{"formula": "non-crystalline HfO2 with 6.7 surface OH groups per square nanometer", "case": "trimethylgallium adsorbed on a full inhibitor layer of butanethiol (bound by BuSH + OH* → C4H9S* + H2O; 3.3 per nm²), less one molecule per cell,, 1.19 nm² supercell, gas pressure 10 Pa", "xc": "transition-state theory on HSE06-D3(BJ)//r2SCAN+rVV10", "remark": "not checked against measurements; one patch of a glass that a learned potential made; with estimated vibrations", "log10 of the equilibrium fractional coverage of the molecular (non-dissociated) precursor state at 250 °C, ignoring its reactions": -4.8}
{"formula": "bare TiN(100) slab", "case": "H2 adsorbed on a full inhibitor layer of acetic acid (bound by AcOH → C2H3O2* + ½ H2; 5.6 per nm²), 1.78 nm² supercell, gas pressure 10 Pa", "xc": "transition-state theory on r2SCAN+rVV10", "remark": "this method missed its lab check on layers' densities and losses", "log10 of the equilibrium fractional coverage of the molecular (non-dissociated) precursor state at 250 °C, ignoring its reactions": -8.2}
{"formula": "non-crystalline SiO2 with 4.1 surface OH groups per square nanometer", "case": "MoCl5 adsorbed on a full inhibitor layer of (dimethylamino)dimethyl(octyl)silane (bound by SiMe2(nOct)(NMe2) + H* → SiC10H23* + C2H7N; 2.8 per nm²), 1.45 nm² supercell, gas pressure 10 Pa", "xc": "transition-state theory on optB88-vdW//r2SCAN+rVV10", "remark": "not checked against measurements; one patch of a glass that a learned potential made; the slab has a lower form; with estimated vibrations", "log10 of the equilibrium fractional coverage of the molecular (non-dissociated) precursor state at 400 °C, ignoring its reactions": -5.0}
{"formula": "bare W(110)", "case": "MoF6 adsorbed on a full inhibitor layer of ethanol (bound by EtOH → C2H5O* + ½ H2; 6.7 per nm²), 1.48 nm² cell, gas at 10 Pa", "xc": "transition-state theory on rev-vdW-DF2//r2SCAN+rVV10", "remark": "not checked against measurements; it binds more strongly between the inhibitors; the adsorbed precursor is ionized, so this holds only at about one per cell; with estimated vibrations", "log10 of the equilibrium fractional coverage of the molecular (non-dissociated) precursor state at 400 °C, ignoring its reactions": -0.5}